| compound | symmetry | case | theory | remark | result |
|---|---|---|---|---|---|
| clean anatase TiO$_2$(101) surface | - | ordered monolayer of the carboxylic acid C12H25NO2 (R-COOH → RCOO* + H*, R = 11-aminoundecyl, H* on a surface anion) | BEEF-vdW on rev-vdW-DF2 geometries | not checked against measurements; a small difference, which magnifies errors | grafting energy per additional molecule between grafting densities of 2.58 and 3.45 nm⁻² (negative = favourable) -2.2 eV; grafting energy per additional molecule between grafting densities of 3.45 and 5.17 nm⁻² (negative = favourable) -0.9 eV |
| the gas-phase dissociative ionization e⁻ + LaCp2(SiH3) → LaCp2⁺ + SiH3 + 2 e⁻ | - | - | B2GP-PLYP-D3(BJ)//ωB97X-D3(BJ) | not checked against measurements | thermochemical onset at 0 K 7.23 eV |
| the second transition state in the aqueous cleavage of the B-O bond of B(OH)2-OSi(OH)3 (a cluster model of borosilicate glass) by H3PO4 | - | 4 further explicit waters, etchant at 1 mol/L, associative path; at this point: H transfer | ωB97M-V/SMD//B3LYP-D4 | - | B-O Wiberg bond order (bond to the leaving group) 0.61; partial charge on the central B from IAO population analysis 0.89 e; IAO-derived partial atomic charge on the O being displaced -0.83 e |
| bare (001) surface of the monoclinic polymorph of WO$_3$ | - | ordered monolayer of the phosphonic acid C7H9O3P (R-PO(OH)2 → RPO3H* + H*, R = benzyl, H* on a surface anion), 3.69 molecules/nm², 2 per cell | optB88-vdW on rev-vdW-DF2 geometries | this kind of calculation missed its lab check; such changes were mostly too negative; protons moved, so the layer isn't quite the equation's product | work function shift ΔΦ on coating (vacuum-level step, excluding band bending) -1.81 eV |
| first reaction intermediate for F⁻(aq) cleaving the Si-Si bond of SiF$_3$-Si(OH)$_3$ (a silicon cluster model) | - | 3 further explicit waters, etchant at 1 mol/L, associative path; at this point: adduct | ωB97M-V/SMD//B3LYP-D4 | - | Si(central)–Si(leaving) Wiberg index 0.81; partial charge on the central Si from IAO population analysis 1.57 e; IAO-derived partial atomic charge on the Si being displaced 1.45 e |
| AlN(10-10), with one F on each top Al and one H on each top N, after replacing 1.1 N per nm² by 3 F each | - | 0.93 nm² cell | r2SCAN+rVV10 | a rebuilt layer, which a real surface needn't reach | vacuum level shift relative to the unmodified surface, referenced to the electrostatic potential deep in the slab 0.28 eV |
| amorphous In-Zn-O with In:Zn = 1:5 | - | O atom (neighbours Zn at 1.91 Å (which has 3 O), Zn at 1.93 Å (4 O), Zn at 2.02 Å (4 O), Zn at 2.03 Å (4 O)), quenched, defect-free, sample ID 4 | DFT (r2SCAN) | not checked against measurements; a learned potential made the glass | initial-state O 1s core-level binding energy shift relative to the O average in the defect-free film 0.13 eV |
| the gas-phase ligand exchange ScBr3 + In(CH3)3 → Sc(CH3)Br2 + In(CH3)2Br | - | - | PW6B95-D3(BJ)//ωB97X-D3(BJ) | not checked against measurements | reaction enthalpy ΔH$_r$ (298 K) 37.3 kJ mol⁻¹ |
| H$_2$* → 2 H* on silicon-terminated NiSi$_2$(111) precovered with 13.0 nickel atoms per square nanometre | - | supercell area of 1.15 nm² | optB88-vdW//rev-vdW-DF2 | not checked against measurements | reaction energy for separately adsorbed reactants and products 0.37 eV |
| hydroxylated rutile SnO2(110), with 4.7 terminal OH and 4.7 bridging OH per nm² | - | Cl atom (in Cl5Si2; bonded to Si; one of 5 alike) of the adsorbed product of the step O-H* + Si2Cl6 → O-Si(SiCl3)Cl2* + HCl (SiCl3 = trichlorosilyl), coverage 0.78 per nm² | HSE06 ΔSCF on r2SCAN+rVV10 geometries | its lab check passed, but had no case like this; the product may have lower forms | Cl 2p3/2 core-level binding energy (CLBE, from the surface's pre-adsorption vacuum level, aligned to one measured peak) 205.28 eV |
| OH-terminated amorphous SiO$_2$ (4.1 OH nm⁻²) | - | band of the bend of OH bonded to Si (mixed with the Si-O stretch of OH bonded to Si; motion of the slab's own bonds; the 2nd highest in wavenumber of 3 such; one mode per cell) at the reacting site before the step O-H* + (O)2Hf(C5H5)(NMe2)* → (O)3Hf(C5H5)* + HNMe2 (earlier: HfCp(NMe2)3 binds at O-H and loses NMe2 as HNMe2, then the grafted group loses NMe2 as HNMe2 to another O-H), 1.5 nm² surface cell | DFT (PBEsol) | such values missed their lab check in r2SCAN+rVV10; one small patch, and a learned potential made the glass | ν̃_harm 1067 cm^-1 |
| Ti-decorated Σ27 (115)[1$\bar{1}$0] STGB in face-centered cubic Cu | - | replacing Cu, 3.01 solute atoms per nm² | PBEsol + Landauer transport | the same calculation in r2SCAN missed its lab check on pure metals' clean boundaries; may depend on the cell's size; may not be converged | solute-induced increase in specific grain boundary resistance 0.257 fΩ m²; AR 0.378 fΩ m²; mean probability of electron backscattering at the interface 30.0 %; G/A (Landauer) 0.7926 ×10¹⁵ S/m² |
| S-doped 4H-SiC (P6₃mc, 1.56% of Si sites substituted, 7.6×10²⁰ cm⁻³) | - | periodic array of neutral dopants, site beside 4 C (hexagonal), at the undoped r2SCAN lattice, lowest competing form, moved to the site beside 4 C (quasi-cubic), site symmetry m | DFT (r2SCAN) | not checked against measurements | energy relative to the preferred form with site symmetry m 0.00 eV; average S nearest-neighbor distance 1.992 Å; shortest S nearest-neighbor distance 1.808 Å; max. S NN distance 2.539 Å; displacement of the S atom from its ideal lattice site 0.24 Å |
| HfS$_2$ (10$\bar{1}$0) surface | P$\bar{3}$m1 | 1T polytype, 15.7 Å slab, with a stepped cut in a cell of 3.63 × 11.75 Å | r2SCAN+rVV10 | may depend on the slab's thickness; may be a surface state | binding energy of the highest occupied state relative to the vacuum level 7.05 eV |
| diffusion of the interstitial H along the coincidence interface of tetragonal MoSi2(110) with two sheets of graphene | - | supercell with 4:13 surface unit cells, rotation angle 13.9°, in-plane strains in graphene of 2.1% and 1.8% | rev-vdW-DF2 | the same calculation in r2SCAN missed its lab check; an idealized interface | migration activation energy E$_a$,m parallel to [$\bar{1}$11] 0.66 eV; in-plane migration barrier perpendicular to [$\bar{1}$11] 0.66 eV; lowest-direction migration energy relative to bulk 0.31 eV; migration barrier in the easiest direction minus the bulk's, plus the segregation energy -0.88 eV |
| Mg at one N site 4.8 Å deep in the N-terminated ε-TaN(10$\bar{1}$1) slab | - | - | BEEF-vdW on rescaled rev-vdW-DF2 geometries | the same calculation in rev-vdW-DF2 missed its lab check on pure metals; metastable, as a structure with a displaced host atom lies over 1 eV lower | substitutional formation energy of Mg on the N site relative to bulk Mg and NH$_3$(g) − 3/2 H$_2$ 9.70 eV |
| gaseous GaCl2(OH2) | - | name: aquadichlorogallium | G0W0@ωB97X-D3(BJ)//ωB97X-D3(BJ) | not checked against measurements | vertical ionization energy from occupied level 13 (counted from the HOMO, degenerate levels as one) 20.8 eV; vertical ionization energy from occupied level 14 (counted from the HOMO, degenerate levels as one) 24.4 eV; vertical ionization energy from occupied level 15 (counted from the HOMO, degenerate levels as one) 24.8 eV; vertical ionization energy from occupied level 16 (counted from the HOMO, degenerate levels as one) 27.1 eV; vertical ionization energy from occupied level 17 (counted from the HOMO, degenerate levels as one) 27.1 eV; vertical ionization energy from occupied level 18 (counted from the HOMO, degenerate levels as one) 34.4 eV |
| gas-phase dissociative ionization e⁻ + BMe2(NiPr2) → BMe(NiPr2)⁺ + CH3 + 2 e⁻ | - | - | ωB97M-V//ωB97X-D3(BJ) | not checked against measurements | thermochemical onset at 0 K 9.37 eV |
| monoclinic HfO$_2$ | - | tin atom occupying a hafnium lattice site paired with an yttrium atom occupying a hafnium lattice site (Sn$_\text{Hf}$–Y$_\text{Hf}$), charge 0, spin 1/2, about C1 symmetry, nucleus: O with 3 Hf at 2.04 to 2.13 Å, 2.77 Å from the atom with the most spin | hybrid DFT (HSE06) | - | ¹⁷O isotropic hyperfine coupling constant -3.74 MHz; axial component of the ¹⁷O hyperfine tensor, (A∥ − A$_{iso}$)/2 -4.09 MHz; electric quadrupole interaction constant eQV_zz/h of O-17 0.80 MHz; quadrupolar asymmetry parameter η$_Q$ 0.71; spin-up minus spin-down electron count in the atom's Voronoi cell 0.022 electrons; s-projected spin magnetization within the atom's PAW sphere 0.001 electrons |
| diamond cubic Si | Fd-3m | Pt on Si's site next to Sb on Si's site, net spin 1 μB at charge 0 and 0 μB at charge -1 | HISS | the spin is unsure | configuration coordinate displacement ΔQ for the 0/-1 transition 5.00 amu^½ Å; largest atomic displacement between the 0 and -1 charge states 0.30 Å |
| amorphous InGaZnO_x (In/Ga/Zn molar ratio 1/4/1) | - | O atom (neighbours Ga at 1.86 Å (which has 4 O), Ga at 1.96 Å (3 O), In at 2.14 Å (6 O); 2.28 Å from the defect) at an O vacancy (charge 0; the missing O was bonded to 3 Ga; nearest metals Ga at 1.2 Å, Ga at 1.7 Å, Ga at 3.0 Å, Zn at 3.1 Å and Ga at 3.5 Å) | LAK with a full core hole on r2SCAN geometries | such values missed their lab check; a learned potential made the glass | defect-induced shift of the same atom's O K-edge onset 0.12 eV; shift of the intensity-weighted mean energy of the O K-edge absorption vs. the same atom with the defect absent -0.30 eV |
| AlN with 6.25% cation-site Si doping compensated by 2.08% cation-site vacancies in the layered-hexagonal (h-BN-type) phase, layers held planar | - | wz (0001) in-plane lattice, ε$_∥$ = -3%, 1 SQS, Al$_{44}$Si$_3$N$_{48}$ | r2SCAN+rVV10 | - | mean Al charge state from Bader partitioning, positive for electron loss 2.52 e; mean Si charge state from Bader partitioning, positive for electron loss 3.21 e; mean N charge state from Bader partitioning, positive for electron loss -2.51 e |
| CH$_2$ on aluminum-terminated D0₂₃-structured ZrAl$_3$(110) | - | - | rev-vdW-DF2 | - | d$_{min}$(C–Al), adsorbate C to surface Al 1.99 Å; C–H bond length in the adsorbate 1.10 Å |
| amorphous InGaZnO_x (In/Ga/Zn molar ratio 4/1/1) | - | In atom (neighbours O at 2.02, 2.04, 2.08 and 2.12 Å; nearest metal In at 3.31 Å; 2.71 Å from the defect) at an O vacancy (charge +1; the missing O was bonded to 2 In, 1 Ga and 1 Zn; nearest metals Zn at 1.9 Å, Ga at 2.0 Å, In at 2.5 Å, In at 2.7 Å and Ga at 3.2 Å) | DFT (r2SCAN) | not checked against measurements; a learned potential made the glass; the structure isn't a minimum in HSE06; this method's Ga and In couplings were 30 to 70% too small in two measured radicals; the isotropic part lacks core polarization; this form is never the stable one in HSE06 | ¹¹⁵In isotropic hyperfine coupling constant -27.8 MHz; smallest-magnitude principal value of the ¹¹⁵In hyperfine tensor -26.9 MHz; ¹¹⁵In hyperfine coupling tensor principal component (intermediate in magnitude) -27.2 MHz; principal value of A(¹¹⁵In) with the largest magnitude -29.4 MHz |